DFT results

O-doped (10-11)[1-210] symmetric tilt GB in hcp Ru, substituted for the most compressed Ru atom, one solute atom per 0.66 nm² of grain boundary by r2SCAN meta-GGA (remark: this method missed its lab check) -> segregation energy from interstitial solution in bulk ruthenium (negative when the solute is bound) 0.00 eV
C at the Ru/TiN coincidence phase boundary, (0001) plane of Ru against the Ti-terminated (111) plane of TiN, most stable interstitial site, one solute atom per 1.01 nm², matched at 16:13 surface cells, rotated by 13.9°, TiN strained by 0.3% and 0.3% by r2SCAN meta-GGA (remark: not checked against measurements; an idealized interface, with no sites tried inside the TiN) -> segregation energy from interstitial solution in bulk ruthenium (negative when the solute is bound) -2.03 eV